Simulation summary

DFT-r2SCAN gives the Ni-Ru-Ir compound NiRuIr (Imm2, orthorhombic) a minimum Ru–Ir interatomic distance of 2.59 Å and a minimum Ni–Ir interatomic distance of 2.60 Å.

r2SCAN+rVV10 gives In₂ZnSe₂S₂ (C2, monoclinic) an average Bader volume of Zn of 14.1 Å³, an average Bader volume of In of 19.7 Å³, an average Bader volume of Se of 32.2 Å³ and an average Bader volume of S of 29.5 Å³.

DFT-r2SCAN predicts that strontium magnesium silver arsenide (Sr₂MgAg₃As₄) (P4̄m2, tetragonal) has a ratio of absorption cross-section to particle volume for a small sphere suspended in water at wavelengths of 400 to 700 nm of 12 μm²/μm³ and a ratio of absorption cross-section to particle volume for a small sphere suspended in water at wavelengths of 700 to 1350 nm of 13 μm²/μm³.

DFT-r2SCAN gives the Hf-Au-In compound HfAuIn₂ (P4/mmm, tetragonal) an interband imaginary permittivity ε″ at 3 eV of 16 and an interband imaginary permittivity ε″ at 5 eV of 11.

r2SCAN+rVV10 gives cesium copper protactinium selenide (CsCuPaSe₃) (Cmcm, orthorhombic) an average net Bader charge per Cs atom of 0.80 e, an average net Bader charge per Cu atom of 0.33 e, an average net Bader charge per Pa atom of 2.07 e and an average net Bader charge per Se atom of -1.07 e.

DFT-r2SCAN gives Hf3TiN (Pm-3m) an interband imaginary permittivity ε″ at 0.5 eV of 56, an interband imaginary permittivity ε″ at 0.75 eV of 57, an interband imaginary permittivity ε″ at 1 eV of 31, an interband imaginary permittivity ε″ at 1.25 eV of 24, an interband imaginary permittivity ε″ at 1.5 eV of 28 and an interband imaginary permittivity ε″ at 2 eV of 13.

r2SCAN+rVV10 predicts that potassium yttrium manganese telluride (K₄Y₃MnTe₈) (R3̄m, rhombohedral) has a charge-current spin polarization Pj of 89 %.

DFT-r2SCAN gives the Y-Ir-Cu compound Y₆IrCu₂ (Immm, orthorhombic) a ratio of absorption cross-section to particle volume for a small sphere suspended in water at wavelengths of 400 to 700 nm of 19 μm²/μm³ and a ratio of absorption cross-section to particle volume for a small sphere suspended in water at wavelengths of 700 to 1350 nm of 5.3 μm²/μm³.